compound & space group & functional & result \\
\hline
Na$_{2}$MgZnSbAs & Pmm2 & DFT (PBEsol) & highest zone-centre vibration of the computed cell 265.0 cm⁻¹ \\
Ca$_{2}$ZnH$_{3}$O$_{3}$F$_{3}$ & Cm & DFT (PBEsol) & highest zone-centre vibration of the computed cell 3281 cm⁻¹ \\
In$_{2}$TeSe & P1 & DFT-LDA & highest zone-centre vibration of the computed cell 201.9 cm⁻¹ \\
Hg$_{2}$Cl$_{3}$I & Pmm2 & rVV10 & highest zone-centre vibration of the computed cell 251.9 cm⁻¹ \\
ScGe$_{2}$SbSe$_{4}$S & Cm & HSE06 hybrid DFT & highest zone-centre vibration of the computed cell 278.0 cm⁻¹ \\
aluminum sulfide Al$_{2}$S$_{3}$ & Cc & PBE0 & highest zone-centre vibration of the computed cell 510.6 cm⁻¹ \\
MgNb$_{2}$O$_{2}$F$_{8}$ & C2/m & r2SCAN+D3(BJ) & highest zone-centre vibration of the computed cell 1038 cm⁻¹ \\
potassium indium cobalt oxide K$_{2}$InCoO$_{4}$ & Cm & r2SCAN meta-GGA & highest zone-centre vibration of the computed cell 627.4 cm⁻¹; largest spin moment on one atom 1.718 μB \\